Calculated properties

monoclinic Ba5BiSbO2 in Cm; PBE0; computed minimum direct energy gap 2.229 eV
Sn5S4Se6 in C2/m; HSE06+D3(BJ); computed minimum direct energy gap 1.590 eV